{"formula": "Ru3CoAgAl5", "sg": "Cm", "case": "substitutional Pd on the Ru site (next to 1 Ag, 7 Al, 2 Co and 4 Ru), 1/9 substitution", "xc": "r2SCAN+rVV10", "remark": "doubtful: it includes the strain energy of another functional's geometry", "substitutional energy [eV]": 0.2}
{"formula": "Si6Ge5Sn", "sg": "Pm", "case": "B substituting for Si (site 4 of 6), 1 in 24", "xc": "DFT (LDA)", "remark": "doubtful: it includes the strain energy of another functional's geometry", "substitutional energy [eV]": 0.7}
{"formula": "ZnWF6", "sg": "R-3", "case": "Cr substituting for W, 1 in 4", "xc": "DFT (r2SCAN)", "substitutional energy [eV]": -7.2}
{"formula": "Cd4OF6", "sg": "P42/nmc", "case": "substitutional S on the F site (site 1 of 2), 1/24 substitution", "xc": "DFT (r2SCAN)", "substitutional energy [eV]": 5.4}
{"formula": "Mg2GeO4", "sg": "Fd-3m", "case": "Te substituting for Mg, 1 in 16", "xc": "DFT (r2SCAN)", "substitutional energy [eV]": 9.8}
{"formula": "Cd2Zn4S3Se3", "sg": "Pm", "case": "substitutional I on the Se site (site 2 of 3), 1/6 substitution", "xc": "DFT (r2SCAN)", "substitutional energy [eV]": 1.9}
{"formula": "NpOS", "sg": "P4/nmm", "case": "As substituting for S, 1 in 8", "xc": "DFT-PBEsol", "substitutional energy [eV]": 2.1}
{"formula": "CaZnPtGe2", "sg": "I-4m2", "case": "substitutional Ti on the Ca site, 1/5 substitution", "xc": "DFT (r2SCAN)", "substitutional energy [eV]": 2.2}
{"formula": "LiGaSi2O6", "sg": "C2/c", "case": "Bi substituting for Si, 1 in 8", "xc": "SOGGA", "remark": "doubtful: it includes the strain energy of another functional's geometry", "substitutional energy [eV]": 7.6}
{"formula": "Ca4IrO6", "sg": "R-3c", "case": "substitutional F on the O site, 1/24 substitution", "xc": "DFT-PBEsol", "substitutional energy [eV]": -0.8}
{"formula": "ZrNi2Si2", "sg": "I4/mmm", "case": "Mn substituting for Ni, 1 in 10", "xc": "hybrid DFT (HSE06)", "substitutional energy [eV]": 2.3}
{"formula": "YRhBC", "sg": "P4/nmm", "case": "Si substituting for C, 1 in 8", "xc": "DFT (r2SCAN)", "remark": "doubtful", "substitutional energy [eV]": 0.3}
{"formula": "MgPtPd2", "sg": "P4/mmm", "case": "substitutional Zn on the Pd site, 1/16 substitution", "xc": "DFT-PBEsol", "substitutional energy [eV]": -0.8}
{"formula": "Be2H4BNO3F2", "sg": "R3", "case": "substitutional Si on the B site, 1/4 substitution", "xc": "SevenNet-l3i5+D3(BJ) (machine-learned potential)", "substitutional energy [eV]": 1.8}
{"formula": "skutterudite SrPt4Ge12", "case": "substitutional Si on the Ge site, 1/24 substitution", "xc": "DFT-PBEsol", "substitutional energy [eV]": -0.1}
{"formula": "LaNi2Al3", "sg": "P6/mmm", "case": "substitutional Sr on the La site, 1/9 substitution", "xc": "TM", "remark": "doubtful: it includes the strain energy of another functional's geometry", "substitutional energy [eV]": 1.4}